{"formula": "a 5-layer stack of BN in Ab Bc Ab Ba Ab stacking", "case": "sites lettered from the bottom, anions in capitals", "xc": "rev-vdW-DF2", "remark": "not checked against measurements", "lattice const. (fixed to the 1L value) [Å]": 2.509, "interlayer binding energy per interface [meV/Å²]": 21.25, "electrostatic potential difference (vacuum above minus vacuum below) [mV]": -4.5, "out-of-plane 2D polarization (positive upward) [pC/m]": -0.040}
{"formula": "a free-standing (111) film of 10 cation layers cut from polar orthorhombic (Pca21) ZrO2", "case": "polar axis c, with 4 H2O taken up on each face and 1 × (H⁺ taken off on the positive face and H⁺ added on the negative face) per 46 Å² cell", "xc": "r2SCAN+rVV10", "remark": "not checked against measurements", "average M–O_3c bond length on the negative polar face [Å]": 2.13, "mean Bader charge on O atoms coordinated to 3 cations on the negatively poled surface [e]": -1.32, "average M–O_4c bond length on the negative polar face [Å]": 2.18, "mean Bader charge on O atoms coordinated to 4 cations on the negatively poled surface [e]": -1.34, "mean bond length ⟨d⟩ between OH and its 1 cation neighbour on the face with negative bound charge [Å]": 2.18, "average Bader charge of OH coordinated to 1 cation on the negatively polarized surface [e]": -0.69}
{"formula": "GaH2(AsH3)⁻ formation by electron attachment to gas-phase GaH3(AsH3) with loss of a neutral hydrogen atom", "xc": "ωB97M-V//ωB97X-D3(BJ)", "remark": "not checked against measurements", "0 K thermochemical limit for the reaction [eV]": 2.32}
{"formula": "gas-phase reaction GaCl3(PMe3) → GaCl3 + PMe3", "xc": "PBE0-D3(BJ)", "r(Ga-P), leaving ligand, reactant geometry [Å]": 2.375, "sum of Wiberg-Mayer bond orders to the leaving ligand": 0.66, "relaxed force constant of the cleaved bond, before cleavage [N/m]": 122, "Bader fragment charge of the leaving ligand before dissociation [e]": 0.34, "bond snapping energy (electronic, unrelaxed fragments) [kJ mol⁻¹]": 228}
{"formula": "disordered RuO2 layer on Ru(0001), with 3.8 OH per nm² (a model of ruthenium's native oxide) versus amorphous SiO2 with 4.1 OH per nm²", "case": "initial uptake of HfCl4 after the inhibitor acetic acid (100 Pa; a layer with a one-molecule gap in each cell wherever it stays), precursor partial pressure 10 Pa", "xc": "transition-state theory on optB88-vdW//r2SCAN+rVV10 (no better than guessing on published processes)", "remark": "r2SCAN+rVV10 missed its lab check on sticking probabilities; first steps on ideal surfaces, not a film's selectivity; one patch of a glass that a learned potential made; the slab has a lower form; this approach missed its lab check on selectivity; uptake on SiO2 may be too low; uptake on oxidised Ru is rough", "log₁₀(r(oxidised Ru)/r(SiO2)), T = 150 °C": 0.0}
{"formula": "dissociative electron attachment to gas-phase SnCl(NH2)2 producing SnCl(NH2)⁻ and NH2", "xc": "CCSD(T)//ωB97X-D3(BJ)", "remark": "not checked against measurements", "0 K thermochemical limit for the reaction [eV]": 0.31}
{"formula": "amorphous Al2O3 surface with an OH density of 7.2 nm⁻²", "case": "reaction WCl5 → WCl4* + Cl*, simulation cell cross-section 1.11 nm²", "xc": "optB88-vdW//r2SCAN+rVV10", "remark": "not checked against measurements; one patch of a glass that a learned potential made; other bonds change too; the product is barely a minimum; the slab has a lower form", "reaction energy to the adsorbed products, relative to the separated reactants [eV]": -1.65}
{"formula": "the gas-phase dissociative ionization e⁻ + TaH2Cl → TaHCl⁺ + H + 2 e⁻", "xc": "ωB97M-V//ωB97X-D3(BJ)", "remark": "not checked against measurements", "0 K thermochemical limit for the reaction [eV]": 10.71}
{"formula": "amorphous InGaZnO4 of low density (5.53 g/cm³)", "case": "O atom (bonded to 1 Ga and 2 Zn; 3.32 Å from the defect) at an O vacancy holding one H (charge -1; as H on metal; the missing O was bonded to 1 Ga and 2 Zn; nearest metals Ga at 1.8 Å, Zn at 2.1 Å, Zn at 2.6 Å, In at 2.9 Å and Ga at 3.1 Å)", "xc": "r2SCAN", "remark": "such values missed their lab check; a learned potential made the glass; the structure isn't a minimum in HSE06; it may ionize in a larger cell; metals trap two of the electrons, and in HSE06 such forms are almost never as stable as charge +1; includes a lasting rearrangement of the glass; the sign means little, as η is near 1", "nuclear quadrupole coupling constant C_Q of ¹⁷O [MHz]": -4.81, "quadrupole asymmetry parameter η": 0.93}
{"formula": "neutral Mg atom interacting with a neutral Rh atom in vacuum", "case": "most stable electronic state found, E = 0 for the dissociated atoms", "xc": "scalar-relativistic PBE0", "remark": "not checked against measurements", "pair potential V(r) at r = 1.1 Å [eV]": 56.65, "pair potential V(r) at r = 1.2 Å [eV]": 35.74, "pair potential V(r) at r = 1.3 Å [eV]": 22.57, "pair potential V(r) at r = 1.4 Å [eV]": 14.32, "pair potential V(r) at r = 1.5 Å [eV]": 9.110, "pair potential V(r) at r = 1.6 Å [eV]": 5.457}
{"formula": "clean (0001) surface of the β polymorph of Si3N4", "case": "band of the symmetric C-H stretch of CH2 bonded to C and N (one mode per cell) at the reacting site after the step Hf(NEtMe)4 → Hf(NEtMe)3* + NEtMe*, supercell cross-section 1.5 nm²", "xc": "PBEsol", "remark": "not checked against measurements; the product may have lower forms", "IR intensity per cell from the dynamic dipole normal to the surface [km/mol]": 2.8}
{"formula": "amorphous HfO2 surface with an OH density of 6.7 nm⁻²", "case": "(cyclopentadienyl)tris(dimethylamido)hafnium adsorbed on a full inhibitor layer of methanesulfonic acid (bound by MeSO3H + OH* → CH3SO3* + H2O; 4.2 per nm²), simulation cell cross-section 1.19 nm²", "xc": "transition-state theory on r2SCAN+rVV10", "remark": "not checked against measurements; one patch of a glass that a learned potential made; with estimated vibrations", "Arrhenius activation energy of molecular desorption at 250 °C [eV]": 0.66, "log10 of the pre-exponential factor for molecular desorption in s⁻¹ at 250 °C": 19.1, "log10(k_des/s⁻¹) for molecular desorption at 150 °C": 11.3, "log10(k_des/s⁻¹) for molecular desorption at 250 °C": 12.8}